Computed values

formula, space group, case, method, remark, result
MnAu5Cu, P4/mmm, "neutral Cu-on-Au antisite (11-fold site), 28-atom cell", DFT (r2SCAN), -, density of states within about 0.4 eV of the Fermi level 0.255 states/eV per atom; spin polarisation near the Fermi level -11.42 %; net spin moment of the cell 19.07 μB; largest spin moment on one atom 4.317 μB
V2CoGa, No. 123, "neutral cobalt on the gallium site, 32-atom cell, from the pure elements", DFT (PBEsol), -, formation energy 0.28 eV
RbKPb2I6, No. 146, "tellurium-on-iodine substitution (site 1 of 2), 1 in 18", CAM-B3LYP, doubtful, calculated widest gap near the Fermi level 3.627 eV
Mg3HfPd4, No. 123, "(110) surface plane, 4.6 Å film", WC, -, density of states within about 0.2 eV of the Fermi level 0.497 states/eV per atom
Ag2In2Se3S, No. 7, -, DFT (PBEsol), -, formation energy -0.38 eV/atom
AuGaGeSe4, C2, -, hybrid DFT (HSE06), -, volume 25.1 Å³/atom
MnPd4Al5, No. 123, "(101) surface plane, 11.8 Å film", hybrid DFT (HSE06), doubtful: it includes the strain energy of another functional's geometry, surface energy 1.71 J/m2
arsenic, No. 164, "isolated sheet, 1 layer", r²SCAN+D3(BJ), -, ionization energy 5.67 eV
BaTaRuAs2, No. 119, "aluminum-on-arsenic substitution, 1 in 10", hybrid DFT (HSE06), -, density of states within about 0.4 eV of the Fermi level 0.297 states/eV per atom
CaYRh2, No. 123, -, TM, -, calculated band gap 0.00 eV
NbNi2Al, No. 194, "zinc-on-aluminum substitution, 1 in 8", DFT (r2SCAN), -, substitution energy 0.91 eV
OsTlOCl4, No. 12, "isolated sheet, 2 layers", rVV10, -, work function 6.67 eV
Ag5Cu6Al, No. 8, "neutral hydrogen interstitial, 36-atom cell", SG4, -, density of states within about 0.4 eV of the Fermi level 0.274 states/eV per atom
Ni8Al, No. 139, "(001) surface plane, 3.5 Å film", hybrid DFT (HSE06), -, calculated band gap 0.00 eV
La5Ag4Al, No. 123, -, hybrid DFT (HSE06), -, calculated band gap 0.00 eV
DyCd2, No. 191, -, DFT (PBEsol), -, net magnetic moment 1.57 μB/atom